Calculated properties

* K2TeI4 in I4/mmm, neutral I vacancy, 28-atom cell: TASK total magnetization of the cell 1 Bohr magnetons, maximum atom-resolved spin moment 0.328 Bohr magnetons
* RbMgBO3 in #198, neutral Mg monovacancy (VMg), 24-atom supercell: PBEsol total magnetization of the cell 2 Bohr magnetons, maximum atom-resolved spin moment 0.238 Bohr magnetons
* zirconium trisulfide in #11, Ag-for-Zr substitution (AgZr), 1/8 substitution: rVV10 total magnetization of the cell 0.956 Bohr magnetons, maximum atom-resolved spin moment 0.151 Bohr magnetons
* strontium zinc sulfide Sr2ZnS3 in #62, P-for-S substitution (PS) (site 2 of 3), 1/24 substitution: PBEsol total magnetization of the cell 1 Bohr magnetons, maximum atom-resolved spin moment 0.355 Bohr magnetons